Calculated properties

| formula | space group | system | functional | remark | result |
|---|---|---|---|---|---|
| amorphous 1:2:1 indium-gallium-zinc oxide | - | O atom (neighbours Ga at 1.92 Å (which has 4 O), Ga at 1.94 Å (4 O), In at 2.34 Å (5 O), In at 2.39 Å (6 O); 3.1 Å from the defect) at an O vacancy (charge +1; the missing O was bonded to 1 In, 1 Ga and 1 Zn; nearest metals Ga at 2.0 Å, Zn at 2.0 Å, In at 2.9 Å, Ga at 3.1 Å and Ga at 3.2 Å) | DFT (r2SCAN) | not checked against measurements; a learned potential made the glass; this form is never the stable one in HSE06 | ¹⁷O isotropic hyperfine coupling constant -26.2 MHz; ¹⁷O hyperfine principal value (smallest in magnitude) -17.3 MHz; principal value of A(¹⁷O) with the second-largest magnitude -17.6 MHz; oxygen-17 principal hyperfine parameter A of largest magnitude -43.6 MHz |
| breaking of the B-F bond on acid hydrolysis of the [BF3-F]⁻ anion by H3O⁺ in water | - | extra explicit H2O: 3, etchant: 1 mol/L, pathway: direct, no adduct | PBE0-D3(BJ)/SMD//B3LYP-D4 | this method missed its lab check | Gibbs free energy of association of the separated reactants into the reactant complex at 25 °C 22.3 kJ/mol; ΔG(TS) vs. isolated reactants at 25 °C (B–O formation, B–F scission, 2 H transfers) 126.3 kJ/mol; G(product complex) − G(separated reactants) at 25 °C 46.3 kJ/mol |
| amorphous SiOCN (hydrogen content 11 at.%, cell composition Si40O40N18C10H14) | - | one Kr atom, at the bottleneck in one glass model, encircled by 8 Si, 1 C, 2 N and 5 O atoms, centred 2.12 Å from the closest atom of the undistorted host, tightest contact 2.40 Å from guest Kr to host H | r2SCAN on r2SCAN+rVV10 geometries | not checked against measurements; the glass is a bond-switching model | ETS − E_gas for permeation (TS: highest point of the easiest path through the glass, gas: free-gas reference state) 1.11 eV; migration barrier from the lowest-energy site to the highest saddle point on the most favorable path through the glass 1.11 eV |
| Si–Ge bond cleavage in SiH(GeH3)(OH)-GeH3 (a cluster model of SiGe) by HF in aqueous solution | - | 1 M etchant, 3 more waters treated explicitly, associative channel | PBE0-D3(BJ)/SMD//B3LYP-D4 | this method missed its lab check; the change with temperature is unreliable; ωB97M-V's barriers for Ge and SiGe are far above those from measured etch rates | lg(k/s⁻¹) per bond from Eyring theory at 80 °C and c(etchant) = 1 mol/L 0.9 |
| 4H-SiC | P63mc | N on C's site next to P on C's site, 4H polytype, charge 0, on the C site with 4 Si at 1.89 Å and the C site with 4 Si at 1.88 to 1.90 Å | DFT (r2SCAN) | such values missed their lab check; the frozen core may make Si's shifts 10 to 20% too large | Si 2p XPS binding energy shift from the pristine host (initial-state approximation, one atom 1.5 Å away from the defect center) -0.08 eV; average change in silicon 2p binding energy from its perfect-crystal value for 2 atoms 2.4 Å from the defect center (initial-state approximation) 0.48 eV; average change in silicon 2p binding energy from its perfect-crystal value for 2 atoms 2.6 Å from the defect center (initial-state approximation) 0.07 eV; Si 2p XPS binding energy shift from the pristine host (initial-state approximation, one atom 3.1 Å away from the defect center) 0.20 eV; Si 2p XPS binding energy shift from the pristine host (initial-state approximation, one atom 3.6 Å away from the defect center) 0.08 eV; Si 2p XPS binding energy shift from the pristine host (initial-state approximation, one atom 4.4 Å away from the defect center) 0.00 eV |
| reaction Mo(CH2CHCH2)(Cp)* → Mo(CH2CHCH2)* + (Cp)* on Mo(111) | - | - | r2SCAN+rVV10//rev-vdW-DF2 | this method puts whole depositions too far uphill | ΔrE for separately adsorbed species -0.32 eV |
| amorphous 1:4:1 indium-gallium-zinc oxide | - | O atom (of a hydroxyl; neighbours Ga at 1.86 Å (which has 4 O), Zn at 1.99 Å (4 O); H at 0.984 Å; 0.98 Å from the defect) at interstitial H (charge -1; as a hydroxyl; nearest metals Ga at 2.4 Å, Zn at 2.5 Å, Zn at 2.5 Å, Ga at 2.8 Å and In at 3.0 Å) | LAK on r2SCAN geometries | such values missed their lab check; a learned potential made the glass; it may ionize in a larger cell; metals trap two of the electrons, and in HSE06 such forms are almost never as stable as charge +1 | ¹⁷O quadrupole coupling constant (C_Q) 6.60 MHz; asymmetry ηQ of the quadrupole coupling tensor 0.74 |
| HfO2:Sc,Nb (12.5 and 12.5 cat%, respectively) in the monoclinic P21/c phase | - | stress-free, Hf24Sc4Nb4O64 SQS supercell, one configuration | HSE06 on r2SCAN+rVV10 geometries | not checked against measurements | calculated energy gap (counting any defect levels) 4.3 eV |
| α-cristobalite SiO2(101) with a surface Si–CH3 density of 4.9 nm⁻² | - | C atom (in C4F6; bonded to 2 C and F) of reacted hexafluorobutadiene (turned into C5H3F6 (with CH3 from the slab, on Si)), surface coverage 0.61 nm⁻² | r2SCAN on r2SCAN+rVV10 geometries | other products may be lower | Q_Bader of C (ground state) 0.67 e; Bader charge of C with the core hole (hole charge included) -0.49 e; adsorbate Bader electron gain in the core-hole state (overstates charge transfer) 0.18 |
| surface-hydroxylated m-HfO2(-111) (2.3 OH_t and 2.3 OH_br per nm²) | - | Si atom (bonded to O and 3 C) of intact adsorbed SiMe3(OMe), surface coverage 0.76 nm⁻² | r2SCAN+rVV10 | at best metastable, as a reacted form is lower | length of the Si–O bond 1.72 angstrom; shortest Si-C bond distance 1.85 angstrom; longest Si-C bond distance 1.87 angstrom; height relative to the topmost heavy atom of the surface before adsorption 1.8 angstrom |
| amorphous In-Ga-Zn oxide (In:Ga:Zn = 3:2:1) | - | O atom (bonded to 4 In; 3.26 Å from the defect) at an O vacancy (charge 0; the missing O was bonded to 2 In, 1 Ga and 1 Zn; nearest metals Zn at 1.7 Å, Ga at 1.7 Å, In at 2.6 Å, In at 3.0 Å and In at 3.7 Å) | DFT (r2SCAN) | such values missed their lab check; a learned potential made the glass | ¹⁷O quadrupole coupling constant (C_Q) 2.29 MHz; asymmetry ηQ of the quadrupole coupling tensor 0.79 |
| *CH2C(OH)CHCO → *CH2C(O)CHCO + *H over Ni(111) | - | - | optB88-vdW//rev-vdW-DF2 | not checked against measurements | ΔrE for separately adsorbed species -0.32 eV |
| the reaction cyclo[CCH(O)CH2CH2CCHCH2CH2]* → cyclo[CCH(O)CH2CH2CCHCH2CH]* + H* on Ru(0001) | - | - | r2SCAN+rVV10//rev-vdW-DF2 | not checked against measurements | ΔrE for separately adsorbed species -0.29 eV |
| bare (010) surface plane of NiSi (Pnma indexing, shortest cell edge along b) | - | reaction HfCl4 → HfCl3* + Cl* at a full inhibitor layer of (dimethylamino)trimethylsilane (bound by SiMe3(NMe2) → SiC5H14N* + ½ H2; 0.9 per nm²), 1.13 nm² supercell | r2SCAN+rVV10 | the slab has a lower form | Hf–Cl distance of the forming or breaking bond in the activated complex 2.79 angstrom; Hf–Si distance of the forming or breaking bond in the activated complex 2.67 angstrom; Cl–Si distance of the forming or breaking bond in the activated complex 2.51 angstrom |
| Si–O bond cleavage in Si(OSiH3)F2-OSiH3 (a cluster model of SiO2) by HF in aqueous solution | - | 1 M etchant, 6 more waters treated explicitly, associative channel | ωB97M-V/SMD//B3LYP-D4 | this method missed its lab check | electronic energy of the reactant complex relative to the isolated reactants -33.9 kJ/mol; electronic energy of TS1 (Si–F bond formation) relative to the isolated reactants -39.4 kJ/mol; first-intermediate (adduct) electronic energy relative to the free reactants -72.1 kJ/mol; electronic energy of the second transition state (formation of the Si–O bond) with respect to the isolated reactants -38.3 kJ/mol; electronic energy ΔE of intermediate 2 (adduct) referenced to the free reactants -62.3 kJ/mol; TS3 electronic energy (H transfer, vs. free reactants) -41.5 kJ/mol |
| GaSb-I | - | Ge on the Ga site, charge state +1, free-carrier scattering neglected, defect concentration 1 × 10²⁰ cm⁻³, T = 300 K, RTA | r2SCAN + T-matrix and Boltzmann transport | this method missed its lab check on dopants that give free carriers; the defect's scattering is probably a little low; the change in the bonds probably reaches beyond the atoms calculated | phonon frequency f_50 at 50% of the accumulated κph 1.2 THz; phonon mean-free-path threshold below which 50% of heat conduction occurs 590 nm |